Simulation summary

[PBEsol] Gd/Nb co-doped tetragonal ZrO₂ (P42/nmc) with 12.5% Gd and 12.5% Nb on the cation sites, stress-free, one quasi-random Zr24Gd4Nb4O64 cell (remark: not checked against measurements): average high-frequency dielectric constant ε∞ = 5.58
[r²SCAN+rVV10//rev-vdW-DF2] reaction Mo(CH2CHCH2)Cp(CO)2* + H* → MoCp(CO)2* + CH3CHCH2* on Mo(111) (remark: this method puts whole depositions too far uphill): ΔEr (each adsorbed species calculated separately) = -1.33 eV
[r2SCAN] TiC (Fm-3m), Ag migration by the vacancy mechanism, on Ti's site, paired with a vacancy of Ti: Bader charge of Ag in the lowest-energy configuration = 0.11 e, local magnetic moment on Ag in the most stable configuration = 0.0 Bohr magnetons, relaxation volume in the lowest-energy state = 2.5 Å³, nearest silver-carbon separation in the lowest-energy state = 2.19 Å
[PBEsol] ZrN (zirconium nitride) (Fm-3m, #225), randomly distributed substitutional Si on Zr sites, 2.9 per 100 lattice sites, or 6% of the Zr sites: typical nearest-neighbor distance d(Si–Si) = 4.88 Å, typical shortest Si–Zr distance for each Si atom = 3.12 Å, typical shortest Si–N distance for each Si atom = 1.91 Å, typical nearest-neighbor distance d(Zr–Zr) = 3.18 Å, typical shortest Zr–N distance for each Zr atom = 2.25 Å, typical nearest-neighbor distance d(N–N) = 3.18 Å
[transition-state theory on ωB97M-V//r²SCAN+rVV10] amorphous SiO₂ surface bearing 4.1 OH groups per nm², HfI4 adsorbed on a full inhibitor layer of acetic acid (bound by AcOH + OH* → C2H3O2* + H2O; 3.4 per nm²), 1.45 nm² cell, gas at 10 Pa (remark: not checked against measurements; one patch of a glass that a learned potential made; the slab has a lower form; with estimated vibrations): log10 θ_mol,eq (fractional, non-reactive) at 250 °C = 0.0
[a collision-limit estimate on r²SCAN-D4//PBE0-D3(BJ)] gas-phase reaction [ZnMe(OiPr)]2 → 2 ZnMe(OiPr) (remark: not checked against measurements): common logarithm of an upper bound on the high-pressure-limit rate constant in s⁻¹ at 200 °C = 2.5, common logarithm of an upper bound on the high-pressure-limit rate constant in s⁻¹ at 300 °C = 5.5, common logarithm of an upper bound on the high-pressure-limit rate constant in s⁻¹ at 400 °C = 7.6
[RPBE] TiN (titanium nitride) (Fm-3m, #225), in uniaxial strain normal to (100), lateral lattice held (remark: past the first instability in r2SCAN): tensile stress (true) at 9% extension = 28.3 GPa, tensile stress (true) at 12% extension = 31.0 GPa, tensile stress (true) at 15% extension = 31.6 GPa, tensile stress (true) at 18% extension = 30.8 GPa
[LAK on r²SCAN geometries] a-InGaZnO (In:Ga:Zn = 2:2:1), O atom (bonded to 2 In, 1 Ga and 1 Zn; 3.15 Å from the defect) at interstitial H (charge -1; as a hydroxyl; nearest metals Zn at 2.5 Å, In at 2.7 Å, In at 2.8 Å, Ga at 2.9 Å and Zn at 2.9 Å) (remark: such values missed their lab check; a learned potential made the glass; it may ionize in a larger cell; metals trap two of the electrons, and in HSE06 such forms are almost never as stable as charge +1; includes a lasting rearrangement of the glass): electric quadrupole coupling constant C_Q of the O-17 nucleus = 1.10 MHz
[r2SCAN] a-InGaZnO (In:Ga:Zn = 2:1:2), Ga atom (bonded to 5 O; 3.36 Å from the defect) at an O vacancy holding one H (charge +1; as H on metal; the missing O was bonded to 2 In and 2 Zn; nearest metals Zn at 1.8 Å, Zn at 1.9 Å, In at 2.2 Å, In at 2.6 Å and Ga at 3.4 Å) (remark: not checked against measurements; a learned potential made the glass; without the cell's charged background, about 0.2 eV higher per unit of positive charge; with the core hole its sign may differ): initial-state Ga 1s binding energy relative to the average for gallium in the defect-free film = -0.04 eV, Ga 1s binding energy shift without final-state effects, relative to the same atom in the absence of the defect = -0.02 eV
[transition-state theory on optB88-vdW//r²SCAN+rVV10] clean W(110), Mo(CO)6 adsorbed on a full inhibitor layer of (dimethylamino)trimethylsilane (bound by SiMe3(NMe2) → SiC5H14N* + ½ H2; 2.0 per nm²), 1.48 nm² cell (remark: not checked against measurements; it binds more strongly between the inhibitors; with estimated vibrations): Arrhenius activation energy for molecular desorption (250 °C) = 0.50 eV, log10 k_des (k_des in s⁻¹) for desorption of the intact molecule at 150 °C = 10.5, log10 k_des (k_des in s⁻¹) for desorption of the intact molecule at 250 °C = 11.6, log10 k_des (k_des in s⁻¹) for desorption of the intact molecule at 350 °C = 12.4
[HSE06 on r²SCAN geometries] amorphous indium gallium oxide with an atomic In:Ga ratio of 1:2, O atom (bonded to 2 In and 1 Ga; 3.35 Å from the defect) at an O vacancy holding two H (charge 0; as two H on metals; the missing O was bonded to 1 In and 2 Ga; nearest metals Ga at 1.9 Å, In at 2.4 Å, In at 3.1 Å, Ga at 3.3 Å and Ga at 3.4 Å) (remark: such values missed their lab check; a learned potential made the glass; includes a lasting rearrangement of the glass): electric quadrupole coupling constant C_Q of the O-17 nucleus = 4.82 MHz
[HSE06 on r²SCAN geometries] GaN (gallium nitride) (P6₃mc, #186), Fe_Ga at an a-type edge threading dislocation, Burgers vector 1/3⟨11-20⟩, line along [0001], glide plane (1-100), core structure: 5/7 ring, one defect per 10.4 Å of line (remark: the same calculation in r2SCAN missed its lab check in Si): Eb to the dislocation (Eb > 0 attractive), EF − E_VBM = 1.6 eV = 1.09 eV, Eb to the dislocation (Eb > 0 attractive), EF − E_VBM = 2.8 eV = 0.92 eV
[rev-vdW-DF2//r²SCAN+rVV10] rearranged form of bare β-Ga2O3(010), after adsorbing 0.7 HBr per nm², reaction HBr(g) → HBr(surface, split or whole), 1.37 nm² cell (remark: not checked against measurements): ΔEr averaged over coverage from 0 to this value = -2.23 eV
[PBEsol ΔSCF on r²SCAN+rVV10 geometries] (0001)-oriented β-Si₃N₄ with surface concentrations of 6.0 × 10¹⁴ NH₂/cm² and 6.0 × 10¹⁴ NH/cm², Mg atom (bonded to 7 C, and to N of the surface) of intact adsorbed MgCp2, coverage 0.67 per nm² (remark: not checked against measurements; partly dissociated, with a bond stretched by over 18%): core-level Mg 2p3/2 binding-energy shift (relative to Mg bonded to 10 C in gaseous MgCp2) = -1.99 eV
[HSE06 on r²SCAN+rVV10 geometries] ZrO₂:Mg (Pca2₁, 3.12% cation-site substitution, 1.56% of O sites vacant for charge balance), (001) film at 0% biaxial strain, one quasi-random Zr31MgO63 cell, uniform polarization reversal with the polar and spacer layers swapping roles (remark: not checked against measurements): ferroelectric switching barrier = 37.7 meV per formula unit
[one-shot HSE06 on r²SCAN+rVV10 orbitals and geometries] free-standing θ-Al₂O₃(100) slab (C2/m) with 6 cation layers, indexed on a 11.8 × 2.9 × 5.6 Å cell, 2×1 cell, with 2 NH3 taken up on each face per 33 Å² cell (remark: this method missed its lab check; some molecules are loosely bound and turn easily; sensitive to the arrangement of H; the k-mesh can miss a band edge): ionization energy from the bulk VBM averaged over both surfaces = 5.81 eV